Relaxed structures from a DFT study of In on Al's site near the interface of Al2O3 on As-terminated In0.5Ga0.5As(001)

They can include metastable forms and reference structures, such as a clean host or a free molecule. Learned potentials proposed many of the starting structures, and made any amorphous part.

A periodic cell (Al57As56Ga24H4In25O81, charge -2), relaxed in r2SCAN:
247
Lattice="11.849 0 0 0 11.7451 0 -0.5169 -0.4714 31.2563" pbc="T T T"
As 7.974 2.129 0.142
As 0.951 0.736 0.242
As 4.192 4.728 0.189
As 8.109 7.754 0.24
As 10.632 4.803 0.334
As 0.652 6.482 0.323
H 5.283 5.756 0.445
As 9.616 9.695 0.623
As 3.493 9.364 0.657
In 11.792 2.759 1.544
In 5.748 2.921 1.598
In 5.8 8.711 1.575
Ga 2.655 11.462 1.63
Ga 8.531 0.015 1.674
Ga 2.579 5.724 1.796
Ga 9.02 5.902 1.819
In 11.729 8.531 1.805
As 4.13 1.3 2.99
As 10.071 1.372 3.084
As 7.382 4.384 3.082
As 4.158 7.152 3.15
As 7.275 10.176 3.189
As 1.422 4.12 3.256
As 1.37 10.082 3.278
As 10.139 7.267 3.47
Ga 2.838 2.702 4.631
Ga 8.67 2.8 4.553
Ga 2.789 8.594 4.648
In 5.648 11.632 4.62
In 11.558 11.569 4.629
In 11.702 5.612 4.743
In 5.689 5.668 4.651
Ga 8.648 8.714 4.737
As 1.408 1.245 6.079
As 7.313 1.319 6.069
As 4.156 4.152 6.144
As 10.013 4.184 6.134
As 7.271 7.176 6.124
As 4.114 10.102 6.114
As 1.44 7.136 6.152
As 10.027 10.132 6.188
In 5.738 2.71 7.635
In 11.653 2.707 7.565
Ga 2.771 5.635 7.58
Ga 8.648 5.692 7.578
In 5.694 8.634 7.617
In 11.644 8.597 7.604
Ga 2.734 11.525 7.59
Ga 8.65 11.598 7.587
As 1.385 4.19 9.04
As 4.115 7.098 9.046
As 4.116 1.223 9.075
As 10.047 1.26 9.052
As 7.307 4.225 9.082
As 10.017 7.134 9.066
As 1.39 10.06 9.084
As 7.312 10.108 9.059
Ga 2.739 2.71 10.506
Ga 8.689 2.732 10.505
In 11.591 5.613 10.521
Ga 2.74 8.524 10.522
Ga 8.657 8.628 10.544
In 11.626 11.528 10.549
In 5.674 5.656 10.577
In 5.725 11.523 10.583
As 1.357 1.299 11.988
As 7.338 1.303 12.001
As 4.095 4.127 12.025
As 10.037 4.121 12.022
As 1.341 7.058 11.981
As 7.275 7.145 12.007
As 4.161 9.943 11.959
As 10.039 10.072 12.028
Ga 2.772 11.473 13.273
Ga 8.626 5.614 13.403
Ga 8.717 -0.128 13.495
In 5.741 2.714 13.543
Ga 2.636 5.529 13.465
In 11.609 8.528 13.48
In 11.618 2.696 13.6
In 5.712 8.551 13.61
As 1.385 10.131 14.741
As 4.142 1.077 14.783
As 3.96 6.985 14.9
As 9.953 7.009 14.871
As 7.379 10.159 14.919
As 7.301 4.258 15.026
As 10.043 1.269 15.142
As 1.337 4.13 15.135
Ga 2.794 8.75 16.224
Ga 2.65 2.265 16.334
Ga 8.759 8.645 16.324
In 5.545 5.604 16.486
In -0.181 11.378 16.516
In 5.651 11.453 16.468
Ga 8.64 2.838 16.585
In 11.464 5.646 16.556
As 0.703 7.881 17.474
As 6.568 7.803 17.616
As 2.017 0.364 17.738
As 4.302 3.45 17.69
As 4.583 9.452 17.803
H 8.372 0.274 17.893
As 7.274 1.315 17.939
As 10.601 9.391 17.876
As 9.825 4.465 18.243
H 1.038 7.66 18.933
Al 2.692 3.968 19.383
O 1.103 4.639 19.746
O 9.633 -0.281 19.751
Al 4.55 2.006 19.83
O 4.698 0.328 19.926
O -0.011 1.914 19.931
Al 11.484 3.671 19.911
In 5.546 5.422 19.873
Al 1.583 1.036 20.036
Al 8.937 6.037 20.132
O 10.048 7.332 20.126
Al 6.544 8.031 20.105
O 6.908 9.742 20.126
O 2.81 2.398 20.324
O 3.448 5.23 20.316
Al 10.43 0.998 20.529
Al 7.486 1.798 20.564
O 9.214 2.318 20.551
Al 8.371 10.654 20.565
O 5.958 2.763 20.676
Al 5.668 10.937 20.734
O 5.065 7.732 20.893
Al 1.974 5.898 21.03
O 7.625 6.99 21.001
O 7.196 0.151 21.137
O 1.257 -0.094 21.302
O 8.783 4.922 21.532
O 2.465 7.56 21.46
Al 10.118 8.194 21.609
O 11.152 3.778 21.701
O 0.295 6.415 21.774
O 9.213 9.786 21.842
O -0.168 9.008 21.912
Al 9.32 3.348 22.05
Al 3.948 8.417 22.01
O 4.655 10.184 22.027
O 10.58 0.719 22.291
O 7.69 2.486 22.445
Al 6.035 3.371 22.422
Al 0.765 10.461 22.424
O 1.963 4.811 22.509
Al 1.054 7.871 22.527
Al 7.882 6.091 22.648
O 4.365 2.806 22.71
Al 0.173 4.965 22.715
O 6.364 5.053 22.833
O 9.423 7.193 22.947
Al 2.738 3.343 22.968
O 2.036 9.433 23.097
Al 9.779 10.755 23.23
Al 11.41 1.901 23.337
O 1.242 2.497 23.373
Al 4.759 11.019 23.614
O 5.875 0.728 23.739
O 10.002 2.956 23.722
O 4.061 7.795 23.734
O 8.471 -0.004 23.915
O -0.383 10.742 23.856
Al 7.47 1.48 23.952
O 3.508 0.561 24.177
O 7.121 7.183 24.202
O 8.425 5.017 24.317
O 1.148 7.412 24.26
Al 4.653 1.967 24.409
O 6.278 3.027 24.393
O -0.369 5.14 24.418
O 6.117 10.007 24.353
O 9.095 9.44 24.509
Al 8.881 7.68 24.554
Al 2.604 8.613 24.64
Al 6.684 4.763 24.741
Al 5.416 7.256 24.722
O 3.141 3.381 24.768
Al 9.92 4.335 24.896
O 3.776 10.019 24.921
Al 7.721 10.431 24.887
O -0.047 1.443 25.036
O 5.073 5.552 25.206
Al 1.506 2.433 25.3
Al -0.098 -0.253 25.409
Al 0.716 6.169 25.475
Al 3.036 -0.246 25.728
O 7.99 1.647 25.743
Al 3.613 4.724 25.848
O 9.71 7.061 25.935
O 2.4 5.937 26.033
Al 5.345 9.888 25.991
O 1.377 10.765 25.981
O 4.952 2.004 26.242
O 5.329 8.13 26.302
O 2.447 1.326 26.372
O 0.94 3.663 26.374
O 2.259 8.468 26.404
O 10.373 0.067 26.508
Al 9.592 1.71 26.546
Al 6.613 2.495 26.511
O 9.866 3.504 26.451
O 6.845 4.261 26.542
O 7.156 10.263 26.552
O 4.458 11.151 26.91
O 0.268 6.722 27.197
Al 10.376 7.754 27.371
O 11.193 9.33 27.359
Al 1.176 9.596 27.404
Al 3.582 2.091 27.516
O 3.579 3.903 27.463
Al 2.213 7.029 27.549
Al 5.247 7.672 28.022
Al 10.71 10.931 28.034
Al 1.14 3.657 28.082
O 6.966 2.117 28.228
Al 6.797 4.919 28.157
O 8.574 8.477 28.234
Al 7.787 10.048 28.187
O 9.457 1.95 28.348
Al 9.723 3.745 28.279
O 3.897 6.571 28.269
O 6.654 6.665 28.38
O 0.555 11.195 28.428
Al 4.83 11.291 28.646
O 1.936 2.179 28.725
O 11.371 4.188 28.686
O 8.469 4.94 28.701
O 1.784 5.293 28.739
O 1.841 8.504 28.737
O 9.107 11.145 28.725
O 4.779 9.194 28.81
O 4.539 1.4 28.889
O 10.272 6.815 28.901
O 6.632 11.214 28.949
Al 3.689 4.919 28.97
Al -0.022 5.902 29.016
Al 8.035 0.877 29.07
O 5.516 4.189 29.147
Al 8.428 6.867 29.088
O 3.079 11.099 29.261
Al 1.647 0.509 29.401
Al 5.8 2.446 29.544
Al 3.151 9.332 29.621
H 9.502 9.432 30.444

A periodic cell (Al57As56Ga24H4In25O81, charge -2), relaxed in r2SCAN:
247
Lattice="11.849 0 0 0 11.7451 0 -0.5169 -0.4714 31.2563" pbc="T T T"
As 7.987 2.133 0.146
As 0.983 0.745 0.235
As 4.209 4.718 0.166
As 8.126 7.747 0.238
As 10.655 4.789 0.32
As 0.676 6.468 0.311
H 5.3 5.747 0.422
As 9.631 9.687 0.632
As 3.511 9.359 0.652
In 11.809 2.752 1.552
In 5.755 2.92 1.605
In 5.811 8.7 1.586
Ga 2.672 11.455 1.632
Ga 8.543 0.004 1.691
Ga 2.602 5.708 1.793
Ga 9.04 5.889 1.81
In 11.747 8.513 1.805
As 4.143 1.29 3.001
As 10.088 1.361 3.096
As 7.399 4.375 3.088
As 4.173 7.138 3.161
As 7.287 10.159 3.207
As 1.44 4.111 3.264
As 1.382 10.073 3.279
As 10.156 7.247 3.472
Ga 2.85 2.69 4.649
Ga 8.683 2.787 4.568
In 5.656 11.618 4.638
In 11.572 11.552 4.646
In 5.707 5.654 4.666
Ga 2.797 8.585 4.658
In 11.715 5.597 4.759
Ga 8.665 8.688 4.753
As 1.419 1.232 6.101
As 7.323 1.307 6.085
As 4.112 10.096 6.135
As 4.172 4.14 6.164
As 10.027 4.168 6.155
As 1.449 7.127 6.167
As 7.291 7.15 6.151
As 10.04 10.111 6.205
In 11.663 2.689 7.595
Ga 2.784 5.629 7.598
Ga 8.667 5.663 7.62
In 5.697 8.617 7.622
In 11.654 8.578 7.635
Ga 2.737 11.518 7.633
Ga 8.655 11.576 7.604
In 5.752 2.696 7.662
As 4.128 1.223 9.116
As 10.051 1.234 9.074
As 1.394 4.187 9.059
As 7.325 4.19 9.13
As 4.125 7.089 9.068
As 10.033 7.113 9.109
As 1.386 10.045 9.129
As 7.305 10.089 9.07
Ga 2.753 2.732 10.543
Ga 8.706 2.681 10.565
In 5.69 5.65 10.599
In 11.617 5.594 10.576
Ga 2.755 8.515 10.558
Ga 8.635 8.602 10.562
In 5.731 11.501 10.614
In 11.597 11.499 10.6
As 1.358 1.294 11.984
As 1.38 7.045 12.037
As 4.17 9.931 12.007
As 7.355 1.23 12.069
As 10.045 4.101 12.063
As 4.11 4.159 12.075
As 7.275 7.131 12.051
As 9.971 10.047 12.067
Ga 2.765 11.487 13.282
In 5.781 2.726 13.54
Ga 8.613 5.58 13.454
In 11.555 8.486 13.456
In -0.204 2.672 13.621
Ga 2.723 5.597 13.579
Ga 8.655 11.512 13.647
In 5.715 8.533 13.669
As 1.3 10.137 14.668
As 4.187 1.073 14.756
As 9.985 6.958 14.894
As 1.398 4.105 15.141
As 7.285 4.238 15.065
As 4.027 7.066 15.1
As 10.049 1.245 15.152
As 7.326 10.018 15.16
Ga 2.844 2.369 16.317
Ga 2.621 8.826 16.253
Ga 8.774 8.423 16.506
In -0.239 11.287 16.471
Ga 8.693 2.827 16.594
In 11.484 5.547 16.556
In 5.574 11.47 16.57
In 5.569 5.519 16.696
As 0.621 7.836 17.483
H 8.376 0.253 17.847
As 1.948 0.49 17.783
As 4.42 3.364 17.845
As 7.286 1.302 17.93
As 10.593 9.375 17.933
As 3.581 10.347 17.947
As 7.247 7.069 18.03
As 9.893 4.355 18.208
In 3.854 7.148 18.89
H 1.012 7.668 18.936
Al 2.77 4.045 19.402
O 9.628 -0.266 19.744
O 1.134 4.651 19.725
Al -0.328 3.663 19.866
O 0.027 1.892 19.961
Al 8.687 6.168 20.009
O 9.921 7.361 20.136
Al 6.491 8.081 20.137
O 6.843 9.816 20.092
Al 1.633 1.084 20.157
O 4.621 0.542 20.276
O 3.471 5.364 20.294
Al 10.428 1.007 20.525
Al 7.516 1.839 20.45
O 9.237 2.336 20.546
Al 8.349 10.678 20.549
Al 4.524 2.198 20.6
O 2.702 2.557 20.599
O 6.139 2.961 20.667
O 4.856 8.023 20.675
Al 5.66 11.032 20.793
Al 1.944 5.89 21.032
O 7.218 0.219 21.132
O 7.46 7.078 21.15
O 1.332 -0.093 21.362
O 8.681 4.971 21.423
O 2.428 7.575 21.425
O 11.135 3.84 21.636
Al 10.079 8.202 21.61
O 0.276 6.423 21.767
O 9.183 9.806 21.836
O -0.187 9.022 21.919
Al 9.323 3.437 21.997
Al 3.846 8.544 22.024
O 4.679 10.228 22.072
O 10.605 0.684 22.281
O 4.424 2.779 22.436
Al 6.171 3.495 22.415
Al 0.775 10.457 22.437
O 7.765 2.554 22.505
O 1.951 4.806 22.495
Al 1.027 7.868 22.51
Al 7.877 6.132 22.642
Al 2.729 3.277 22.747
Al 0.159 4.969 22.699
O 6.36 5.151 22.905
O 9.429 7.199 22.962
O 2.096 9.423 23.038
Al 9.796 10.763 23.216
Al 11.418 1.885 23.318
O 1.257 2.471 23.308
Al 4.795 11.057 23.634
O 5.898 0.769 23.718
O 10.069 2.998 23.674
O 4.082 7.818 23.703
O 8.501 0.01 23.929
Al 7.5 1.497 23.927
O -0.359 10.731 23.865
O 3.538 0.593 24.154
O 1.152 7.456 24.248
O 6.208 3.091 24.338
O 8.448 5.014 24.307
O 7.146 7.21 24.282
Al 4.681 2.001 24.404
O -0.355 5.169 24.406
O 6.144 10.055 24.371
O 9.124 9.451 24.511
O 3.245 3.357 24.604
Al 8.9 7.689 24.571
Al 2.629 8.62 24.63
Al 6.694 4.808 24.747
Al 5.424 7.27 24.719
Al 9.946 4.34 24.875
O 3.79 10.042 24.908
Al 7.757 10.443 24.901
O -0.007 1.444 25.007
Al 1.559 2.43 25.211
O 5.078 5.582 25.231
Al -0.078 -0.242 25.408
Al 0.729 6.195 25.452
Al 3.059 -0.227 25.712
O 7.996 1.694 25.717
Al 3.61 4.712 25.766
O 9.747 7.071 25.941
O 2.42 5.951 25.984
Al 5.368 9.906 25.996
O 1.404 10.783 25.975
O 4.985 2.005 26.233
O 2.483 1.354 26.325
O 1.027 3.677 26.29
O 5.324 8.155 26.296
O 9.903 3.506 26.432
O 2.28 8.481 26.389
O 10.391 0.091 26.502
Al 9.596 1.724 26.537
Al 6.63 2.508 26.528
O 6.869 4.267 26.531
O 7.184 10.27 26.565
O 4.473 11.168 26.905
O 0.301 6.735 27.186
O 3.595 3.91 27.403
Al 10.406 7.768 27.375
O 11.217 9.348 27.354
Al 1.202 9.609 27.397
Al 3.604 2.099 27.495
Al 2.241 7.036 27.522
Al 1.178 3.665 28.011
Al 5.263 7.686 28.012
Al 10.733 10.95 28.03
Al 6.816 4.938 28.141
O 6.984 2.124 28.234
O 8.608 8.488 28.244
Al 7.812 10.056 28.199
O 9.466 1.965 28.337
Al 9.748 3.757 28.262
O 3.915 6.582 28.254
O 6.677 6.683 28.368
O 0.579 11.215 28.416
O -0.44 4.189 28.631
Al 4.85 11.302 28.644
O 1.96 2.186 28.682
O 8.49 4.951 28.685
O 1.814 5.291 28.7
O 1.868 8.517 28.722
O 9.131 11.159 28.727
O 4.801 9.208 28.806
O 4.556 1.413 28.878
Al 3.71 4.92 28.924
O 10.304 6.814 28.895
Al 0.012 5.899 28.995
O 6.653 11.224 28.954
Al 8.054 0.887 29.078
O 5.525 4.199 29.116
Al 8.457 6.873 29.083
O 3.101 11.11 29.259
Al 1.673 0.526 29.391
Al 5.811 2.46 29.546
Al 3.172 9.341 29.617
H 9.514 9.437 30.455

A periodic cell (Al57As56Ga24H4In25O81, charge -1, net moment 1 μB), relaxed in r2SCAN:
247
Lattice="11.849 0 0 0 11.7451 0 -0.5169 -0.4714 31.2563" pbc="T T T"
As 7.959 2.081 0.21
As 4.181 4.703 0.206
As 0.94 0.731 0.256
As 10.645 4.808 0.348
As 0.671 6.48 0.332
As 8.111 7.751 0.262
H 5.279 5.733 0.42
As 9.622 9.692 0.643
As 3.477 9.353 0.684
In 11.8 2.764 1.562
In 5.796 8.709 1.59
Ga 2.651 11.466 1.643
Ga 8.533 0.002 1.724
In 5.74 2.93 1.657
Ga 2.59 5.726 1.82
Ga 9.032 5.913 1.835
In 11.746 8.541 1.812
As 4.122 1.308 3.015
As 10.083 1.382 3.104
As 7.397 4.404 3.101
As 4.168 7.16 3.169
As 7.268 10.178 3.211
As 1.426 4.132 3.274
As 1.377 10.098 3.297
As 10.156 7.283 3.48
Ga 8.692 2.825 4.57
In 5.662 11.66 4.641
Ga 2.85 2.732 4.655
In 5.714 5.699 4.672
Ga 2.808 8.621 4.663
Ga 8.669 8.741 4.748
In 11.581 11.602 4.652
In 11.721 5.641 4.761
As 1.423 1.286 6.101
As 7.327 1.358 6.082
As 10.028 4.223 6.149
As 7.289 7.219 6.138
As 4.126 10.14 6.131
As 4.17 4.196 6.16
As 1.456 7.174 6.165
As 10.04 10.171 6.2
Ga 8.671 -0.096 7.598
In 5.763 2.765 7.645
In 11.678 2.763 7.582
Ga 2.797 5.692 7.597
Ga 8.671 5.747 7.585
In 11.67 8.649 7.612
In 5.723 8.691 7.629
Ga 2.759 11.58 7.605
As 4.136 1.294 9.088
As 10.063 1.324 9.063
As 1.407 4.255 9.055
As 7.327 4.293 9.088
As 4.135 7.172 9.061
As 10.037 7.196 9.072
As 1.409 10.126 9.091
As 7.332 10.173 9.078
Ga 2.77 2.791 10.521
Ga 8.718 2.817 10.507
In 11.619 5.691 10.526
Ga 2.769 8.616 10.531
Ga 8.692 8.702 10.55
In 5.751 -0.138 10.59
In 11.653 -0.142 10.551
In 5.705 5.737 10.578
As 1.377 1.38 11.993
As 7.365 1.4 12.002
As 4.12 4.228 12.038
As 10.071 4.2 12.034
As 1.354 7.163 11.977
As 7.31 7.225 12.011
As 4.175 10.054 11.979
As 10.071 10.155 12.04
Ga 2.792 -0.156 13.304
Ga 2.657 5.657 13.448
Ga 8.671 5.708 13.404
Ga 8.754 -0.02 13.478
In 5.782 2.821 13.54
In -0.195 8.637 13.501
In -0.193 2.778 13.607
In 5.765 8.67 13.587
As 4.134 1.248 14.798
As 1.413 10.246 14.794
As 3.976 7.146 14.86
As 9.98 7.123 14.884
As 7.412 10.292 14.906
As 7.346 4.366 15.032
As 1.362 4.258 15.115
As 10.095 1.342 15.16
Ga 8.804 8.786 16.313
Ga 2.852 8.873 16.252
In 5.635 -0.167 16.412
Ga 2.739 2.54 16.381
In 5.545 5.757 16.396
In 11.517 5.762 16.529
In -0.104 -0.239 16.596
Ga 8.683 2.915 16.552
As 0.776 7.964 17.49
As 6.592 8.005 17.52
As 4.496 3.554 17.748
H 8.394 0.337 17.819
As 2.096 0.592 17.764
As 4.646 9.607 17.833
As 7.292 1.38 17.873
As 10.665 9.454 17.921
As 9.962 4.488 18.26
H 1.119 7.709 18.944
In 4.848 6.188 19.299
Al 2.841 3.85 19.454
O 9.635 -0.272 19.753
O 1.251 4.594 19.766
O 6.963 5.979 19.768
Al -0.27 3.687 19.918
O -0.027 1.917 19.993
Al 8.645 5.726 20.016
Al 6.971 7.833 20.013
Al 1.549 1.014 20.083
O 6.978 9.634 20.182
O 4.59 0.345 20.353
Al 7.451 1.768 20.356
O 8.851 7.505 20.432
Al 10.393 1.02 20.544
Al 8.365 10.662 20.55
O 9.154 2.329 20.561
O 2.721 2.394 20.591
O 3.592 5.026 20.566
Al 5.671 10.807 20.725
Al 4.471 1.952 20.828
O 6.05 2.81 20.75
O 5.414 7.623 20.946
O 7.175 0.153 21.043
Al 2.044 5.782 21.076
O 1.146 -0.169 21.28
O 2.593 7.463 21.456
O 8.733 4.96 21.641
O 11.12 3.831 21.668
O 0.318 6.373 21.669
Al 9.885 8.237 21.704
O -0.28 8.886 21.86
O 9.157 9.861 21.911
Al 4.161 8.237 21.999
Al 9.319 3.323 22.075
O 4.718 10.007 22.053
O 10.514 0.713 22.315
Al 1.071 7.826 22.446
Al 0.664 10.379 22.397
O 4.37 2.675 22.543
Al 6.145 3.413 22.472
O 7.757 2.53 22.608
O 1.918 4.765 22.585
Al 0.136 4.983 22.72
Al 2.708 3.255 22.878
O 6.384 5.075 22.983
Al 7.982 5.896 23.012
O 9.322 7.175 23.037
O 1.93 9.373 23.081
Al 9.74 10.844 23.255
Al 11.42 1.831 23.366
O 1.254 2.395 23.353
Al 4.762 10.928 23.605
O 5.858 0.674 23.729
O 10.088 2.957 23.731
O 4.102 7.705 23.739
O 11.421 10.702 23.847
O 8.44 0.014 23.991
Al 7.423 1.472 24.005
O 3.504 0.479 24.157
O 1.165 7.31 24.177
O 6.146 2.994 24.377
O -0.403 5.144 24.429
O 7.148 7.121 24.359
O 6.119 9.97 24.393
Al 4.635 1.88 24.456
O 8.417 4.882 24.479
Al 2.583 8.541 24.592
O 9.083 9.466 24.56
O 3.219 3.28 24.683
Al 8.855 7.737 24.672
Al 5.413 7.17 24.795
Al 6.628 4.652 24.886
O 3.757 9.936 24.901
Al 7.701 10.44 24.949
O -0.022 1.356 25.036
Al 9.973 4.241 24.975
Al 1.526 2.336 25.268
O 5.055 5.485 25.299
Al -0.122 -0.327 25.424
Al 0.717 6.153 25.462
Al 3.021 -0.331 25.718
O 7.932 1.624 25.805
Al 3.574 4.627 25.843
O 2.389 5.867 26.017
O 9.721 7.034 25.966
Al 5.325 9.82 26.013
O 1.359 10.7 25.981
O 2.462 1.255 26.346
O 4.948 1.891 26.282
O 0.981 3.592 26.324
O 5.306 8.074 26.343
O 2.206 8.385 26.358
O 10.351 0.022 26.528
O 9.883 3.407 26.515
Al 9.535 1.639 26.627
O 6.801 4.137 26.63
O 7.132 10.215 26.6
Al 6.573 2.377 26.668
O 4.422 11.063 26.925
O 0.263 6.664 27.197
Al 10.386 7.694 27.412
O 11.18 9.279 27.368
Al 1.164 9.53 27.398
Al 3.553 2.003 27.548
O 3.563 3.818 27.458
Al 2.208 6.965 27.538
Al 1.141 3.593 28.046
Al 5.232 7.607 28.064
Al 10.696 10.874 28.059
Al 6.776 4.849 28.231
Al 7.771 9.98 28.232
O 6.943 2.026 28.348
O 3.882 6.501 28.273
O 8.569 8.412 28.257
O 9.424 1.881 28.42
Al 9.719 3.672 28.359
O 6.641 6.597 28.418
O 0.542 11.136 28.434
O 1.924 2.105 28.696
O -0.466 4.116 28.682
O 8.458 4.875 28.738
O 1.779 5.22 28.723
O 1.847 8.442 28.715
Al 4.809 11.208 28.673
O 4.76 9.132 28.84
O 9.093 11.081 28.754
O 4.517 1.322 28.921
O 10.273 6.742 28.923
Al 3.667 4.848 28.975
Al -0.016 5.829 29.041
O 6.612 11.134 29.003
Al 8.427 6.811 29.125
Al 8.015 0.79 29.175
O 5.481 4.108 29.182
O 3.053 11.034 29.267
Al 1.628 0.447 29.414
Al 5.748 2.37 29.642
Al 3.124 9.272 29.642
H 9.499 9.435 30.464

A periodic cell (Al57As56Ga24H4In25O81), relaxed in r2SCAN:
247
Lattice="11.849 0 0 0 11.7451 0 -0.5169 -0.4714 31.2563" pbc="T T T"
As 0.938 0.725 0.241
As 7.965 2.096 0.223
As 4.176 4.715 0.214
As 8.114 7.718 0.262
As 10.64 4.82 0.411
H 5.278 5.739 0.431
As 0.67 6.481 0.503
As 9.597 9.682 0.641
As 3.48 9.345 0.652
In 11.806 2.746 1.564
In 5.806 8.707 1.555
Ga 2.66 11.459 1.614
Ga 8.526 0.001 1.722
In 5.741 2.925 1.655
Ga 2.63 5.704 1.893
Ga 9.002 5.925 1.868
In 11.695 8.594 1.875
As 4.12 1.301 3.007
As 10.08 1.376 3.104
As 7.385 4.398 3.114
As 4.185 7.18 3.18
As 7.26 10.168 3.207
As 1.425 4.104 3.295
As 1.394 10.115 3.301
As 10.14 7.276 3.515
Ga 8.686 2.816 4.567
In 11.58 11.601 4.65
In 5.657 11.651 4.63
Ga 2.853 2.708 4.663
In 5.708 5.698 4.678
Ga 2.805 8.623 4.666
In 11.72 5.628 4.766
Ga 8.653 8.74 4.757
As 1.42 1.272 6.109
As 7.322 1.346 6.077
As 7.283 7.206 6.145
As 4.122 10.139 6.133
As 4.167 4.188 6.159
As 10.021 4.211 6.15
As 1.453 7.169 6.162
As 10.038 10.167 6.197
Ga 8.668 -0.104 7.587
In 11.67 2.748 7.572
In 5.759 2.755 7.633
Ga 2.792 5.683 7.585
Ga 8.661 5.728 7.581
In 11.664 8.642 7.601
In 5.717 8.684 7.615
Ga 2.75 11.568 7.607
As 1.401 4.242 9.04
As 4.137 7.16 9.047
As 4.129 1.288 9.08
As 10.062 1.306 9.059
As 7.327 4.261 9.094
As 10.02 7.192 9.057
As 1.398 10.113 9.094
As 7.322 10.166 9.064
Ga 2.758 2.78 10.502
Ga 8.714 2.775 10.508
In 11.591 5.667 10.481
Ga 2.778 8.608 10.503
Ga 8.676 8.696 10.525
In 11.641 -0.156 10.553
In 5.744 -0.146 10.569
In 5.695 5.713 10.554
As 1.352 7.131 11.906
As 1.375 1.372 11.986
As 7.362 1.351 12.019
As 4.118 4.206 12.023
As 10.066 4.177 12.015
As 7.295 7.213 11.986
As 4.173 10.053 11.968
As 10.036 10.143 12.038
Ga 2.802 -0.149 13.293
Ga 8.649 5.684 13.348
Ga 2.625 5.629 13.388
In -0.166 8.623 13.402
Ga 8.723 -0.072 13.528
In 5.783 2.801 13.52
In -0.21 2.754 13.591
In 5.75 8.647 13.556
As 1.359 10.267 14.732
As 4.178 1.213 14.808
As 10.067 7.04 14.792
As 3.884 7.183 14.778
As 7.348 4.362 15.005
As 7.378 10.201 15.001
As 1.376 4.225 15.086
As 10.055 1.349 15.165
Ga 9.125 8.858 16.079
In 5.442 5.722 16.203
Ga 2.757 8.901 16.189
Ga 2.763 2.525 16.348
In 5.607 -0.193 16.521
In 11.55 5.71 16.514
In -0.1 -0.195 16.555
Ga 8.639 2.907 16.578
As 0.751 7.943 17.454
As 6.152 7.942 17.622
As 2.104 0.581 17.727
As 4.54 3.622 17.696
H 8.386 0.352 17.872
As 7.277 1.387 17.946
As 10.679 9.461 17.875
As 4.373 9.66 17.883
As 9.983 4.479 18.238
H 1.121 7.733 18.91
In 5.062 6.076 19.246
Al 2.849 3.883 19.363
O 9.689 -0.277 19.746
O 1.264 4.615 19.705
O 7.097 6 19.726
Al -0.239 3.685 19.879
Al 1.583 1.024 20.048
O 0.008 1.921 19.955
Al 8.768 5.77 20.017
Al 7.008 7.855 20.027
O 7.005 9.66 20.144
O 4.635 0.36 20.365
O 3.602 5.153 20.38
O 8.909 7.554 20.426
Al 10.434 1.028 20.531
Al 7.481 1.812 20.479
O 9.204 2.348 20.544
O 2.769 2.417 20.455
Al 8.405 10.676 20.54
O 6.039 2.853 20.738
Al 4.476 1.97 20.82
Al 5.722 10.837 20.757
Al 2.066 5.843 20.992
O 5.479 7.571 20.959
O 7.223 0.159 21.073
O 1.191 -0.133 21.273
O 2.641 7.509 21.407
O 11.161 3.85 21.625
O 8.796 5 21.64
O 0.359 6.416 21.6
Al 9.926 8.272 21.722
O -0.242 8.922 21.844
O 9.178 9.883 21.914
Al 9.362 3.353 22.05
Al 4.224 8.231 21.981
O 4.774 10.004 22.05
O 10.552 0.733 22.301
Al 1.127 7.866 22.402
Al 0.697 10.417 22.395
O 7.761 2.528 22.524
O 4.351 2.723 22.517
Al 6.142 3.449 22.463
O 1.972 4.798 22.488
Al 0.18 5.017 22.644
Al 2.729 3.321 22.943
O 6.422 5.102 22.955
Al 8.016 5.929 23.01
O 9.361 7.209 23.048
O 1.96 9.406 23.071
Al 9.758 10.861 23.263
Al 11.44 1.854 23.361
O 1.266 2.46 23.37
Al 4.789 10.945 23.602
O 5.869 0.711 23.689
O 10.095 2.972 23.699
O 4.148 7.721 23.721
O 11.444 10.73 23.84
O 8.464 0.049 23.985
Al 7.437 1.499 23.978
O 3.526 0.507 24.147
O 1.262 7.288 24.098
O 6.174 3.018 24.334
O -0.361 5.152 24.349
O 7.174 7.147 24.33
O 6.156 10.021 24.403
Al 4.655 1.9 24.455
O 8.448 4.891 24.458
Al 2.63 8.557 24.569
O 9.105 9.501 24.568
O 3.254 3.324 24.697
Al 8.861 7.773 24.685
Al 5.448 7.192 24.792
Al 10.015 4.265 24.944
Al 6.676 4.663 24.885
O 3.789 9.965 24.883
O -0.018 1.385 25.037
Al 7.733 10.486 24.98
Al 1.519 2.372 25.282
O 5.118 5.501 25.297
Al -0.112 -0.305 25.423
Al 0.833 6.103 25.353
Al 3.038 -0.305 25.705
O 7.931 1.643 25.791
Al 3.653 4.648 25.868
O 2.48 5.889 25.979
O 9.637 7.029 26.007
Al 5.349 9.85 26.017
O 1.377 10.737 25.968
O 2.474 1.291 26.329
O 4.955 1.948 26.278
O 0.978 3.662 26.301
O 5.334 8.099 26.332
O 2.254 8.427 26.33
O 10.34 0.018 26.504
O 9.919 3.416 26.479
Al 9.542 1.644 26.607
O 6.833 4.139 26.627
O 7.141 10.26 26.621
Al 6.588 2.385 26.685
O 4.434 11.105 26.91
O 0.33 6.703 26.963
Al 10.631 7.566 27.3
O 11.19 9.256 27.317
Al 1.176 9.552 27.364
O 3.536 3.85 27.485
Al 2.183 6.982 27.498
Al 3.539 2.033 27.557
Al 1.137 3.648 28.03
Al 10.662 10.831 28.027
Al 5.243 7.622 28.055
Al 6.792 4.852 28.235
Al 9.726 3.689 28.31
O 3.871 6.527 28.265
Al 7.723 10.022 28.282
O 9.411 1.912 28.389
O 6.936 2.055 28.365
O 6.632 6.586 28.405
O 8.434 8.47 28.419
O 0.505 11.139 28.406
O 1.894 2.129 28.667
O -0.47 4.098 28.725
O 8.489 4.902 28.718
O 1.721 5.286 28.741
O 1.822 8.451 28.682
O 9.079 11.116 28.748
Al 4.789 11.236 28.667
O 4.751 9.157 28.814
O 4.497 1.349 28.923
O 10.365 6.757 28.876
Al 3.669 4.893 28.993
O 6.582 11.194 29.026
Al 8.453 6.84 29.084
Al 8.019 0.824 29.177
O 5.479 4.127 29.183
O 3.021 11.046 29.226
Al -0.05 5.736 29.345
Al 1.591 0.46 29.378
Al 3.107 9.279 29.604
Al 5.732 2.388 29.653
H 9.503 9.405 30.468
